Computed values

formula  space group  system  theory  remark  result
Al4PAs3  Pmm2  neutral As-on-P antisite, 32-atom cell, from the pure elements  SCAN  doubtful: it includes the strain energy of another functional's geometry  defect formation enthalpy ΔHf 0.27 eV
CrBr2  C2/m  ultrathin sheet, 4-layer  PBE+D3(BJ)  not the ground state  cleaving energy 0.26 J/m²
ordered CoNiAs0.5P1.5  Pmm2  -  LAK  -  density of states within about 0.4 eV of the Fermi energy 0.512 states/eV per atom
Cu3BrI2  Imm2  -  PET-OMAD-S (machine-learned potential)  -  formation energy -0.26 eV per atom
CuAl4  C2/m  -  EAM (force field)  -  lowest zone-center optical phonon frequency (negative if imaginary) 171.3 1/cm
ordered Sn0.125Si0.375Ge0.5  P3m1  Si_i×, 32-atom host supercell  PBE  -  density of states within about 0.4 eV of the Fermi energy 0.134 states/eV per atom
WMoGeSi3  Amm2  -  PET-OMat-S (machine-learned potential)  without LO-TO splitting  highest Γ-point phonon frequency 392 1/cm
ordered AlP0.6As0.4  Imm2  (100) slab, 5.9 Å thin film  HSEsol  -  theoretical band-gap energy 0.88 eV